clean GaAs(001) with the c(4×4)β reconstruction, reaction SbH3(g) → SbH2* + H* (dissociative adsorption) at the two atoms of one dimer (bare As and bare As), central member of a block of dimers, supercell area 1.28 nm² / rev-vdW-DF2//r²SCAN+rVV10 (remark: not checked against measurements) / adsorption energy before reaction (negative if bound) -0.29 eV
non-crystalline SiOCN with 11 atom % H (represented by Si₄₀O₄₀N₁₈C₁₀H₁₄), reaction Si-N + CH3OH → Si-OCH3 + H-N of one molecule with one Si-N bond, at one 1.75 Å bond picked for a low product, with the attacked Si bonded to 2 O and 2 N, and the leaving N to 3 Si at angles of 125° and 126° to the bond, in the product / r²SCAN+rVV10 (remark: the glass is a bond-switching model) / atoms-in-molecules (AIM) charge on the Si undergoing attack 3.21 e / net atomic charge of the leaving N from Bader analysis -2.01 e / partial charge (Bader) on the molecule's O -1.38 e / Bader charge q(H) of the transferred atom 0.47 e
O vacancy near the o-Hf₀.₅Zr₀.₅O₂(100)/a-Al₂O₃ interface, 0.1 Å into the orthorhombic Hf0.5Zr0.5O2 from interface 2, at a site bonded to 1 Al + 1 Hf + 1 Zr / HSE06 (remark: one site in one model; a metastable level; this method missed its lab check) / thermodynamic transition level (+2/+1) with respect to the valence band maximum of orthorhombic Hf₀.₅Zr₀.₅O₂ 4.63 eV / adiabatic (+2/+1) trap level below the orthorhombic Hf₀.₅Zr₀.₅O₂ conduction band 0.94 eV / E(+2/+1) − EV, with EV of amorphous Al₂O₃ 4.15 eV / CTL (+2/+1) depth below the a-Al₂O₃ CBM 1.28 eV / thermodynamic transition level (+1/0) with respect to the valence band maximum of orthorhombic Hf₀.₅Zr₀.₅O₂ 3.96 eV / adiabatic (+1/0) trap level below the orthorhombic Hf₀.₅Zr₀.₅O₂ conduction band 1.61 eV
hydroxyl-terminated β-Ga₂O₃(010), 5.8 terminal OH and 5.8 bridging OH per nm², reaction O-Sn(iPr)(NMe2)2* + H2O → O-Sn(iPr)(NMe2)(OH)* + HNMe2 (co-reactant's ligand exchange; following O-H* + Sn(iPr)(NMe2)3 → O-Sn(iPr)(NMe2)2* + HNMe2; the grafted Sn is bonded to one O and two OH of the surface), in-plane supercell area 1.37 nm² / ωB97M-V//r²SCAN+rVV10 (remark: not checked against measurements; the reference surface relaxed to a lower form) / adsorption energy before reaction (negative if bound) -1.01 eV / reaction energy at the most stable site found, from separated reactants to separated products -1.09 eV / pre-desorption reaction energy, from separated reactants to adsorbed products -0.32 eV
reaction of adsorbed Rh(CH₂CHCH₂)(CO)₂ with adsorbed O to give adsorbed Rh(CO)₂ and adsorbed CH₂CHCH₂O on Rh(111) pre-covered with 7.9 O atoms per nm², slab cell with a surface area of 1.01 nm² / optB88-vdW//rev-vdW-DF2 (remark: the same calculation in rev-vdW-DF2 missed its lab check on clean surfaces' barriers; the layer rearranges into a higher form than its reference, and a lower one may exist; the barrier may be too high, as the path starts above the reactants' lowest state; the search may have missed a lower arrangement of the layer; the barrier may be too low, as DFT didn't follow the whole path; DFT didn't follow the whole path) / activation energy relative to the separately adsorbed reactants 2.13 eV
wurtzite GaN (space group P63mc), Al on Ga's site next to a vacancy of N, net spin 1 μB at charge +2 and 0 μB at charge +1 / HISS + one-dimensional multiphonon theory with HSE06 coupling (remark: one charge is never the lowest (negative U); the pair isn't bound at some charges; such values missed their lab check badly, and real capture can be far faster) / σp (direct multiphonon, 300 K, q = +1) 4.9e-19 cm²
amorphous InZnO_x (In/Zn = 2/1), O atom (neighbours Zn at 1.94 Å (which has 4 O), In at 2.15 Å (6 O), In at 2.19 Å (6 O), In at 2.42 Å (6 O)), defect-free, melt-quenched sample 1, broadened by 1 eV, energy scale aligned to the experimental peak of ZnO / r²SCAN with a full core hole (remark: not checked against measurements; a learned potential made the glass) / O K-edge absorption cross section at the 1st of 3 peaks 1.14 Mb / σ_abs at O K-edge peak 2 of 3 0.88 Mb / O K-edge XANES intensity at the top of peak 3 of 3 (as a cross section) 0.35 Mb
IrSi (space group Pnma), Sb on Ir's site / r2SCAN (remark: not checked against measurements) / solution energy of Sb relative to bulk Sb and bulk Ir 3.16 eV
aqueous conversion of [Cd(C3H2O4)2(H2O)3]²⁻ (octahedral, singlet, ligand bound by 3 carboxyl O) to [Cd(C3H2O4)2(H2O)2]²⁻ (trigonal bipyramidal, singlet, ligand bound by 3 carboxyl O), balanced by liquid water; ligand, in any protonation state: malonate / LC-ωPBE-D3(BJ)/SMD//B3LYP-D4 with no outer waters (remark: not checked against measurements) / Gibbs energy change under standard-state conditions at 25 °C -2.2 kJ mol⁻¹
NiSi (space group Pnma), randomly placed Ti atoms on Ni sites, 3.1 per 100 lattice sites, or 6% of the Ni sites, atoms at rest, averaged over directions / r²SCAN + Kubo-Greenwood on PBEsol geometries / residual (zero-temperature) resistivity 109 μΩ cm / ρ_res/c (c = defect concentration) 35 μΩ cm per % of sites
first transition state in the aqueous cleavage of the Si-Si bond of SiF₃-SiH₂SiH₃ (a cluster model of silicon) by water, 3 further explicit waters, in pure water, associative path; at this point: Si-O forms and H transfer / B3LYP-D4/C-PCM / length of the Si–Si bond to the leaving group 2.346 Å / unsigned wavenumber of the imaginary mode 194 cm^-1 / length of the forming Si–O bond 2.283 Å / entering group–reaction centre–leaving group angle 177 deg
InGaZnO₄ in the amorphous phase, O atom (bonded to 2 In and 1 Zn; 2.83 Å from the defect) at an O vacancy holding one H (charge -1; as H on metal; the missing O was bonded to 2 In, 1 Ga and 1 Zn; nearest metals In at 1.8 Å, Zn at 1.9 Å, Ga at 2.3 Å, In at 2.6 Å and Zn at 3.0 Å) / r2SCAN (remark: such values missed their lab check; a learned potential made the glass; it may ionize in a larger cell; metals trap two of the electrons, and in HSE06 such forms are almost never as stable as charge +1) / ¹⁷O quadrupolar coupling constant C_Q 4.97 MHz / electric field gradient asymmetry parameter 0.54
bare MgO(100), C atom (bonded to 2 H, N and C; one of 4 alike) of intact adsorbed SiH2(NEt2)2, coverage 0.57 per nm² / r²SCAN+rVV10 / smallest bond length d(C–H) 1.09 Å / largest bond length d(C–H) 1.10 Å / length of the C–N bond 1.47 Å / bond distance R(C–C) 1.52 Å / vertical position with respect to the top non-H surface atom prior to adsorption 3.0 Å
β-Si₃N₄(0001) functionalized with NH₂ at 6.0/nm² and NH at 6.0/nm², gain peak (mostly the bend of NH bonded to two Si) in the infrared difference spectrum (after less before, reacting groups only, field normal to the surface, 20 cm-1 line width) of the step N-H* + SiPh(OMe)3 → N-SiPh(OMe)2* + MeOH, 1.5 nm² per periodic cell / r²SCAN+rVV10 (remark: not checked against measurements; the product may have lower forms) / integrated absorption intensity A gained per cell, as for one IR line of equal height 99 km/mol
bilayer of SnSSe (S-Sn-Se from the bottom) on GaSe sliding from AbbA BcA to AbbA CaB stacking, registry given bottom first, anions in caps, strained to a shared lattice constant a / HSE06-D3(BJ) on r²SCAN+rVV10 geometries (remark: not checked against measurements) / change in the electrostatic potential discontinuity, top-side minus bottom-side vacuum 52.2 mV / switchable P_2D (half the absolute change in vertical dipole per area) 0.231 pC/m
hydroxylated monoclinic HfO₂(-111) surface (2.3 terminal OH/nm², 2.3 bridging OH/nm²), Ir atom (in C10H14IrO4; bonded to 4 O, and to 2 O of the surface) of the adsorbed product of the step O-H* + Ir(acac)3 → O-Ir(acac)2* + Hacac, areal coverage of 0.76 per square nanometer / HSE06 ΔSCF on r²SCAN+rVV10 geometries (remark: its lab check passed, but had no case like this; its calibration, in a metal, may not carry over; the product may have lower forms; less sure for a transition metal in a compound) / Ir 4f7/2 core ionization energy (relative to the vacuum level of the surface with no adsorbate, calibrated using one experimental peak) 67.48 eV